First-principles data

beta-Ga$_2$O$_3$ (C2/m), complex formed by C on the O site and a H interstitial defect (C$_{\mathrm{O}}$–H$_{\mathrm{i}}$), on O bonded to 3 Ga at 1.91 Å on average, magnetization 1 μB per cell at charge 0 and 0 μB per cell at charge -1 | HISS (remark: one charge is never the lowest (negative U); this method missed its lab check) | charge-state transition level (0/−1) referenced to the VBM 3.12 eV | charge-state transition level (0/−1) under the CBM 2.27 eV
an extra Mo atom in amorphous ZrO2, mean over cells' lowest sites | r²SCAN (remark: not checked against measurements; a learned potential made the glass) | charge-state transition level (+6/+5) referenced to the VBM 1.17 eV | charge-state transition level (+5/+4) referenced to the VBM 1.64 eV | charge-state transition level (+4/+3) referenced to the VBM 2.31 eV
Ti atom dissolved interstitially in amorphous HfSiO$_4$, average of the lowest-energy sites of the cells | PBEsol on r2SCAN geometries (remark: not checked against measurements; a learned potential made the glass; this method may prefer other sites) | charge-state transition level (+3/+2) referenced to the VBM 2.44 eV | charge-state transition level (+2/0) referenced to the VBM 3.24 eV
MgO (Fm-3m), Ag on Mg's site, net spin 2 μB at charge +1 and 1 μB at charge 0 | HSE | charge-state transition level (+1/0) referenced to the VBM 1.64 eV | charge-state transition level (+1/0) under the CBM 4.90 eV
ZnTe (F-43m), Pb on Zn's site | G₀W₀@r2SCAN + r2SCAN+rVV10 relaxation energies (remark: spin-orbit coupling matters here, and is left out; a charge may not be stable; not converged with the cell's size; not checked against measurements) | charge-state transition level (+2/+1) referenced to the VBM 0.21 eV
monoclinic HfO$_2$, complex formed by Ca on the Hf site and a H interstitial defect (Ca$_{\mathrm{Hf}}$–H$_{\mathrm{i}}$), total magnetization (μB): 1 for q = -2, 0 for q = -3, metastable minimum for q = -2 | HSE (remark: one charge is never the lowest (negative U); the pair isn't bound at some charges) | charge-state transition level (−2/−3) referenced to the VBM 3.01 eV | charge-state transition level (−2/−3) under the CBM 2.71 eV
rock-salt PbSe, Ru on the Pb site (Ru$_{\mathrm{Pb}}$) | r2SCAN+rVV10 with HSE06 band edges (remark: spin-orbit coupling matters here, and is left out; less sure for a partly filled d or f shell; this method missed its lab check) | charge-state transition level (+1/0) referenced to the VBM 0.50 eV | charge-state transition level (+1/0) under the CBM 0.22 eV
β-Si3N4 (P63/m), Tc on Si's site, net spin 2 μB at charge -5 and 1 μB at charge -6 | DD-r2SCAN (remark: an unsure charge correction) | charge-state transition level (−5/−6) referenced to the VBM 6.27 eV | charge-state transition level (−5/−6) under the CBM 0.68 eV
rhombohedral LaAlO$_3$ (R$\bar{3}$c), Pb on the Al site (Pb$_{\mathrm{Al}}$) | HSE (remark: spin-orbit coupling matters here, and is left out; r2SCAN misplaces the host's 4f levels; the host's gap may be too narrow; this method missed its lab check) | charge-state transition level (+1/−1) referenced to the VBM 3.92 eV | charge-state transition level (+1/−1) under the CBM 1.56 eV
cristobalite-like GeSe$_2$ (I$\bar{4}$2d), Nb on the Ge site (Nb$_{\mathrm{Ge}}$) | G₀W₀@r2SCAN + r2SCAN+rVV10 relaxation energies (remark: less sure for a partly filled d or f shell; not converged with the cell's size; not checked against measurements) | charge-state transition level (+1/0) referenced to the VBM 1.05 eV
alpha-Al$_2$O$_3$, complex formed by La on the Al site and the O vacancy (La$_{\mathrm{Al}}$–V$_{\mathrm{O}}$), total magnetic moment 1 μB for q = -1 and 0 μB for q = -2 | HISS (remark: the spin is unsure; this method missed its lab check) | charge-state transition level (−1/−2) referenced to the VBM 8.72 eV | charge-state transition level (−1/−2) under the CBM 0.73 eV
4H-SiC (P63mc), B on C's site next to Mg on Si's site, on the hexagonal site of Si and the quasi-cubic site of C, net spin 1 μB at charge 0 and 0 μB at charge -1 | HSE (remark: one charge is never the lowest (negative U)) | charge-state transition level (0/−1) referenced to the VBM 0.65 eV | charge-state transition level (0/−1) under the CBM 2.49 eV